Sn$_6$CuAu$_5$ (P-3m1), (10-10) facet, 11.2 Å film / vdW-DF-C09 (remark: doubtful: it includes the strain energy of another functional's geometry) / surface energy 1.1 J/m2
akimotoite (magnesium metasilicate) (R-3), (0001) facet, 18.3 Å film / PBEsol / electron affinity 1.0 eV